When a Pt dopant on a B site (Pt$_\text{B}$) in zinc blende boron phosphide (F-43m) (chemical potentials referenced to the elemental phases) is calculated with rev-vdW-DF2 with HSE06 band edges (remark: not checked against measurements), the defect formation enthalpy with the Fermi energy at midgap is 3.63 eV and the ground-state defect charge for E$_F$ − E$_V$ = E$_g$/2 is 0.00 e.
When a Sn dopant on an Al site (Sn$_\text{Al}$) in ordered In$_{0.25}$Al$_{0.75}$P (P-43m) (chemically ordered alloy, elemental reservoirs (Δμ$_i$ = 0 for all species)) is calculated with r²SCAN with HSE06 band edges (remark: not checked against measurements), the defect formation enthalpy with the Fermi energy at midgap is 1.46 eV and the ground-state defect charge for E$_F$ − E$_V$ = E$_g$/2 is 1 e.
When Ir on In's site in wurtzite InN (P63mc) (with the pure elements as reservoirs) is calculated with HSE06 hybrid DFT (remark: an unsure finite-size correction; a hybrid suits this metal reservoir poorly; not checked against measurements), the defect formation enthalpy with the Fermi energy at midgap is 1.68 eV, the ground-state defect charge for E$_F$ − E$_V$ = E$_g$/2 is 2 e and the defect formation energy of the +2 charge state for E$_F$ at the valence band edge is 1.00 eV.
When a Te dopant on a Se site (Te$_\text{Se}$) in arsenic triselenide (C2/m) (Wyckoff letter i, multiplicity 4, first shell of 3 As, mean neighbour distance 2.62 Å, atoms exchanged with the pure elements) is calculated with HSE06 hybrid DFT (remark: a lower state may be missing; not checked against measurements), the defect formation enthalpy with the Fermi energy at midgap is 0.17 eV, the ground-state defect charge for E$_F$ − E$_V$ = E$_g$/2 is 0.00 e and the defect formation energy of the 0 charge state for E$_F$ at the valence band edge is 0.17 eV.